Calculated properties

an intermediate of the gas-phase silylation PtCl2(CO)2 + SiH4 → Pt(SiH3)Cl(CO)2 + HCl, singlet, whose only reacting bonds are the old Pt-Cl and the new Pt-Si; r2SCAN-D4//ωB97X-D3(BJ) (remark: not checked against measurements); ΔH(298 K) relative to separated reactants: 53.0 kJ mol⁻¹
CH₃C(CH₂)CH₃* dissociation to CH₃C(CH₂)CH₂* + H* at the (111) surface of copper; harmonic transition-state theory on RPBE//rev-vdW-DF2 (remark: the reactant is unbound in this method, so this means little); log10(k1/s⁻¹), forward step, T = 200 °C: 0.0; log10(k1/s⁻¹), forward step, T = 300 °C: 2.2; log10(k1/s⁻¹), forward step, T = 400 °C: 3.7
twin boundary with (312) boundary plane in MoSi₂ (C11b structure); GGA-PBEsol (remark: not checked against measurements); work of separation: 3.08 J m⁻²
CH₃I/δ-Ni₂Si(100) (Ni-terminated, axes b < a < c); rev-vdW-DF2 (remark: this method missed its lab check); adsorption energy (negative values indicate binding): -1.15 eV; formation energy referenced to gas-phase CH₄, HI and H₂: -0.49 eV
4H-carborundum, nearest-neighbor O_C–C_Si pair, 4H polytype, charge +2, on the Si site with 4 C at 1.88 to 1.89 Å and the C site with 4 Si at 1.88 to 1.90 Å, atom: C with 3 C at 1.52 to 1.53 Å, part of the defect; PBEsol ΔSCF on r2SCAN geometries (remark: such values missed their lab check; less sure, as charge may have moved towards the hole); C 1s core-level shift with respect to the site-averaged pristine bulk value: 3.67 eV
bare (110) face of tungsten, reaction Mo(MeCp)(CO)2(NO) → O* + C8H7MoNO2* (Mo(MeCp)(CO)2(NO) = dicarbonyl(methylcyclopentadienyl)(nitrosyl)molybdenum) at a full inhibitor layer of acetylacetone (enol) (bound by Hacac → C5H7O2* + ½ H2; 2.7 per nm²), less one molecule per cell,, 1.48 nm² surface unit cell, gas-phase pressure of 10 Pa; transition-state theory on r2SCAN+rVV10 (remark: not checked against measurements; from a constrained structure, not a true saddle; with estimated vibrations); log10(r_net / s⁻¹) per site at 150 °C, competing reactions neglected: 4.2; log10(r_net / s⁻¹) per site at 250 °C, competing reactions neglected: 4.2; log10(r_net / s⁻¹) per site at 350 °C, competing reactions neglected: 4.1
bare TiN(100), reaction SiMe2Cl2 → SiMe2Cl* + Cl* (SiMe2Cl2 = dichlorodimethylsilane), 1.16 nm² cell; rev-vdW-DF2//r2SCAN+rVV10 (remark: not checked against measurements); reaction energy with the products still adsorbed, referenced to the separated reactants: -1.41 eV
aqueous half-reaction [Ti(OH)4(H2O)2] + H⁺ + e⁻ ⇌ [Ti(OH)3(H2O)3]; PBE0-D3(BJ)/SMD//B3LYP-D4 with no outer waters (remark: the same calculation in ωB97M-V/SMD missed its lab check; the method's mean absolute error on like measurements is 0.38 V); standard redox potential (vs. SHE): -0.50 V
single Mo atom on unsupported pristine single-layer graphene at 4% equibiaxial tensile strain, at its adsorption site; r2SCAN+rVV10 (remark: the spin state depends on the k-mesh); m_Hirshfeld(Mo): 5.21 μ_B; total magnetic moment: 5.99 μ_B
t-Hf₀.₅Zr₀.₅O₂ (space group P42/nmc) with 6.25% Si on cation sites and 3.12% uncompensated V_O per O site, cell and ions relaxed to zero stress, single Hf₁₅Zr₁₅Si₂O₆₂ SQS cell; r2SCAN+rVV10 (remark: the tetragonal cell is distorted, and is tetragonal only on average); crystal volume per cation-sublattice site: 33.10 Å^3
N occupying the oxygen site in amorphous 2:3:1 In-Ga-Zn oxide, EF at the CBM, chemical potentials referenced to ½N₂ and ½O₂; HSE06 (relaxed in HSE06) (remark: a learned potential made the glass; not checked against measurements, and a related check on crystals missed); σ(E_f) over sites, q = +1: 0.46 eV; σ(E_f) over sites, q = 0: 0.16 eV; σ(E_f) over sites, q = -1: 0.16 eV
NH₂- and H-covered AlN(10-10), each outermost Al bearing one NH₂ and each outermost N one H, reaction N-H* + AlMe3 → N-AlMe2* + CH4 (first ligand exchange), 0.93 nm² slab cell; r2SCAN+rVV10 (remark: other bonds change too); ZPE correction to the activation barrier, relative to the adsorbed state: -0.11 eV; ZPE(TS) − ZPE(separated reactants): -0.05 eV; ZPE correction to the reaction energy, separated reactants → separated products: -0.01 eV